Calculated properties

We ran r2SCAN+rVV10//rev-vdW-DF2 on AlH$_{2}$(acac)(a) → AlH$_{2}$(a) + acac(a) on iridium(111) (acac: acetylacetonate) (remark: the same calculation in rev-vdW-DF2 missed its lab check; a bond is so stretched that an adsorbate may be little more than its pieces; the barrier may be far too high, as the path may not begin at the reactant's lowest pose) and found that its activation barrier from the adsorbed reactant is 2.39 eV.
When the gallium-hafnium pair ($\mathrm{Ga_{Al}}$–$\mathrm{Hf_{Al}}$) in alpha-aluminum(III) oxide [R$\bar{3}$c] (charge 0, spin 1/2, about C3 symmetry, nucleus: Ga with 3 O at 1.87 Å, part of the defect and with the most spin) is calculated with PBEsol on HSE06 geometries (remark: this charge is never the stable one), the quadrupole coupling eQVzz/h of ⁶⁹Ga is 0.42 MHz and the net spin on the atom (in its Voronoi cell) is 0.310 electrons.
When an O atom (bonded to 1 In and 2 Ga; 3.35 Å from the defect) at an O vacancy (charge 0; the missing O was bonded to 2 In and 2 Zn; nearest metals Zn at 1.4 Å, In at 1.8 Å, Zn at 2.3 Å, In at 3.1 Å and Zn at 3.2 Å) in a-In–Ga–Zn–O with cation ratio In:Ga:Zn = 1:3:2 is calculated with DFT (r2SCAN) (remark: such values missed their lab check; a learned potential made the glass), the quadrupole coupling C_Q of ¹⁷O is -2.46 MHz and the field-gradient asymmetry η is 0.79.
We ran hybrid DFT (HSE06) on a Ga DB (N_3 back-bonds) with added F near the Si$_{3}$N$_{4}$/GaN(1$\bar{1}$00) interface (distance from interface 1 into the GaN: 0.6 Å) (remark: one site in one model; shallow levels aren't counted; a lower structure may be missing; the passivant also bonds to other atoms; the carrier is trapped on other atoms nearby) and found that its stable charge with the Fermi level at the VBM of GaN is 2 e and its stable charge with the Fermi level at the CBM of GaN is 0.00 e.